We ran B2GP-PLYP-D3(BJ)//ωB97X-D3(BJ) on the MoCl5⁻ + F dissociation channel of electron attachment to an isolated MoFCl5 molecule (remark: not checked against measurements) and found that its thermochemical threshold energy at 0 K is -0.99 eV.
When the ionizing collision of an electron with a free BClI molecule producing BI + Cl⁺ + 2e is calculated with CCSD(T)//ωB97X-D3(BJ) (remark: not checked against measurements), the thermochemical threshold energy at 0 K is 16.45 eV.
We ran B2GP-PLYP-D3(BJ)//ωB97X-D3(BJ) on the gas-phase dissociative ionization e⁻ + YCl3(NCMe) → YCl2(NCMe)⁺ + Cl + 2 e⁻ (NCMe: acetonitrile) (remark: not checked against measurements) and found that its thermochemical threshold energy at 0 K is 10.89 eV.
We ran CCSD(T)//ωB97X-D3(BJ) on the gas-phase dissociative ionization e⁻ + Rh(C4H6) → Rh⁺ + 1,3-C4H6 + 2 e⁻ (ligand: butadiene) (remark: not checked against measurements; a large triples correction; an atom's spin-orbit lowering may be too small) and found that its thermochemical threshold energy at 0 K is 9.59 eV.
We ran r2SCAN-D4//ωB97X-D3(BJ) on the ionizing collision of an electron with a free AuCl(CO) molecule producing Au(CO) + Cl⁺ + 2e (remark: not checked against measurements) and found that its thermochemical threshold energy at 0 K is 17.71 eV.
We ran PBE0-D3(BJ)//ωB97X-D3(BJ) on the electron-impact fragmentation of SeO(OH) gas into the positive ion SeO⁺ and the negative ion OH⁻ (remark: not checked against measurements) and found that its thermochemical threshold energy at 0 K is 11.11 eV.
We ran B2GP-PLYP-D3(BJ)//ωB97X-D3(BJ) on the gas-phase electron-impact dissociative ionization AlCl2(OCH2CF3) + e⁻ → AlCl(OCH2CF3)⁺ (rearranged) + Cl + 2e⁻ (remark: not checked against measurements) and found that its thermochemical threshold energy at 0 K is 11.63 eV.
We ran PBE0-D3(BJ)//ωB97X-D3(BJ) on the gas-phase ion-pair formation e⁻ + RuF2(CO) → RuF2⁻ + CO⁺ + e⁻ (remark: not checked against measurements) and found that its thermochemical threshold energy at 0 K is 13.36 eV.
We ran PBE0-D3(BJ)//ωB97X-D3(BJ) on the ionizing collision of an electron with a free HfOF molecule producing HfF + O⁺ + 2e (remark: not checked against measurements) and found that its thermochemical threshold energy at 0 K is 21.12 eV.
We ran r2SCAN-D4//ωB97X-D3(BJ) on the gas-phase dissociative electron attachment e⁻ + La(vinyl)Cl2 → LaCl2⁻ + C2H3 (remark: not checked against measurements) and found that its thermochemical threshold energy at 0 K is 2.01 eV.
We ran PBE0-D3(BJ)//ωB97X-D3(BJ) on I⁻ production by DEA to gas-phase GeCl2I2 with GeCl2I as the neutral fragment (remark: not checked against measurements) and found that its thermochemical threshold energy at 0 K is -0.55 eV.
We ran r2SCAN-D4//ωB97X-D3(BJ) on the gas-phase dissociative ionization e⁻ + AlMe2(NiPr2) → AlMe2⁺ + NiPr2 + 2 e⁻ (remark: not checked against measurements) and found that its thermochemical threshold energy at 0 K is 9.93 eV.
We ran ωB97M-V//ωB97X-D3(BJ) on the Ge⁻ + Cl channel of DEA to gaseous GeCl (remark: not checked against measurements) and found that its thermochemical threshold energy at 0 K is 2.91 eV.
We ran PBE0-D3(BJ)//ωB97X-D3(BJ) on the reaction Al(SiH3)(g) + e⁻ → Al⁺(g) + SiH3(g) + 2e⁻ (remark: not checked against measurements) and found that its thermochemical threshold energy at 0 K is 8.44 eV.
When Cl⁻ production by DEA to gas-phase LaCl3(PH3) with LaCl2(PH3) as the neutral fragment is calculated with CCSD(T)//ωB97X-D3(BJ) (remark: not checked against measurements), the thermochemical threshold energy at 0 K is 1.96 eV.
When O-atom loss on electron ionization of gaseous GeO2 (products: GeO⁺ + O + 2 e⁻) is calculated with r2SCAN-D4//ωB97X-D3(BJ) (remark: not checked against measurements), the thermochemical threshold energy at 0 K is 14.03 eV.